Computed values

Compound, Symmetry, Method, Formation energy [eV per atom]
La8Ga6AlTl, Fmm2, GGA-PBEsol, -0.5